Calculated properties

2H-MoS2 [P63/mmc], F on S's site, 2H polytype, at the measured lattice, charge -1, atom: Mo with 5 S at 2.34 to 2.40 Å and 1 F at 2.88 Å, 2.9 Å from the defect / HSE06 ΔSCF on r2SCAN geometries (remark: such values missed their lab check, which had only other elements) / Mo 3d core-level shift (CLS) referenced to the ideal bulk crystal: -1.47 eV